First-principles data

Formula  Symmetry  Case  experimental value  Theory  Result
cubic SmZrPt6  Fm-3m, No. 225  (1 1 0) surface  -  r2SCAN  specific surface energy 2.0 J/m2
monoclinic Sr2BN2I  P2_1/m, No. 11  -  Sr2BN2I (monoclinic): density = 3.936 g/cm³ (calculated from X-ray cell)  r2SCAN  crystallographic density Dx 3.91 g/cm³; energy above the convex hull of competing phases -17 meV per atom; energy of cohesion 4.93 eV/atom